Ni<sub>16</sub>Ge<sub>15</sub>Sb (space group Pm) by r²SCAN -> shear modulus 60 GPa, Young's modulus 157 GPa
EuMgHg<sub>10</sub>Se<sub>4</sub>S<sub>8</sub> (space group P1) by r2SCAN+rVV10 (remark: the magnetic order is undecided) -> net moment 0.3 μB/atom
CaHg2O2 (space group C2/m) by r²SCAN -> energy above competing phases 25 meV/atom
CsAsS<sub>2</sub> (space group C2/m) by r2SCAN+rVV10 -> density 3.50 g/cm³, energy above competing phases 34 meV/atom, cohesive energy 3.29 eV/atom